Simulation summary

r²SCAN on r²SCAN+rVV10 geometries gives a surface Hf atom (bonded to 7 O; 1.8 Å below the adsorbate-free surface's top heavy atom) beside reacted BuPO3H2 (split into C4H10O3P (on Hf) and H (on O)) on hydroxylated monoclinic HfO2(-111), with 2.3 terminal OH and 2.3 bridging OH per nm² (coverage 0.76 per nm²) (remark: other products may be lower) a ground-state Bader charge of Hf of 2.66 e and a Hf Bader charge (core-hole state, incl. hole charge) of 2.81 e. r²SCAN on r²SCAN+rVV10 geometries predicts that a Hf atom (in Cl2HHf; bonded to H and 2 Cl, and to 2 O of the surface) of the adsorbed product of the step O-HfCl3* + H2 → O-HfHCl2* + HCl (earlier: HfCl4 binds at O-H and loses Cl as HCl) on α-cristobalite SiO2(101) with 4.9 single silanols per nm² (coverage 0.61 per nm²) (remark: the product may have lower forms) has a ground-state Bader charge of Hf of 2.39 e, a Hf Bader charge (core-hole state, incl. hole charge) of 2.42 e and a screening electrons gained by the adsorbate with the core hole (Bader count, which overstates charge transfer) of 0.31.